Ba2ScMg3Sn4 in P-4m2; DFT (r2SCAN); L* (CIELAB colour) 74; CIELAB a* 0.00; CIELAB b* (+ yellow, − blue) 1; CIELAB chroma 2
MgPdCuAl in F-43m; DFT (r2SCAN); L* (CIELAB colour) 73; CIELAB a* 31; CIELAB b* (+ yellow, − blue) 3; CIELAB chroma 31
HfTiPd14 in P4/mmm; DFT (r2SCAN); L* (CIELAB colour) 83; CIELAB a* -1; CIELAB b* (+ yellow, − blue) 3; CIELAB chroma 3
Pt8Zn2Ga in C2/m; DFT (r2SCAN); L* (CIELAB colour) 84; CIELAB a* -1; CIELAB b* (+ yellow, − blue) 4; CIELAB chroma 4
BaPd2InGa in P4/nmm; DFT (r2SCAN); L* (CIELAB colour) 85; CIELAB a* -6; CIELAB b* (+ yellow, − blue) 16; CIELAB chroma 17
Ba3Mg7Zn2 in R-3m; DFT (r2SCAN); L* (CIELAB colour) 83; CIELAB a* 0.00; CIELAB b* (+ yellow, − blue) 1; CIELAB chroma 1
Cs2RbAg2F7 in I4/mmm; DFT (r2SCAN); L* (CIELAB colour) 45; CIELAB a* 33; CIELAB b* (+ yellow, − blue) 71; CIELAB chroma 78
La4Se3 in R-3m; r²SCAN+rVV10; L* (CIELAB colour) 61; CIELAB a* 13; CIELAB b* (+ yellow, − blue) 2; CIELAB chroma 13
Nb3VRu4 in P4/mmm; DFT (r2SCAN); L* (CIELAB colour) 82; CIELAB a* -1; CIELAB b* (+ yellow, − blue) -3; CIELAB chroma 3
InSn2Bi in P4/mmm; r²SCAN+rVV10; L* (CIELAB colour) 91; CIELAB a* -1; CIELAB b* (+ yellow, − blue) 0.00; CIELAB chroma 1
Ca4Ag2Sn in R-3m; DFT (r2SCAN); L* (CIELAB colour) 83; CIELAB a* -6; CIELAB b* (+ yellow, − blue) 10; CIELAB chroma 12
Li3ZnGa in P2_1/m; DFT (r2SCAN); L* (CIELAB colour) 72; CIELAB a* -1; CIELAB b* (+ yellow, − blue) 1; CIELAB chroma 1
Sc4PdAl3 in P4/mmm; DFT (r2SCAN); L* (CIELAB colour) 80; CIELAB a* 0.00; CIELAB b* (+ yellow, − blue) 5; CIELAB chroma 5
Au4Zn5 in I4/mmm; DFT (r2SCAN); L* (CIELAB colour) 91; CIELAB a* 0.00; CIELAB b* (+ yellow, − blue) 3; CIELAB chroma 3
Ag5Zn4Sn in P4/mmm; DFT (r2SCAN); L* (CIELAB colour) 90; CIELAB a* 1; CIELAB b* (+ yellow, − blue) 2; CIELAB chroma 2
TaIrSi in Pnma; DFT (r2SCAN); L* (CIELAB colour) 77; CIELAB a* 2; CIELAB b* (+ yellow, − blue) 2; CIELAB chroma 2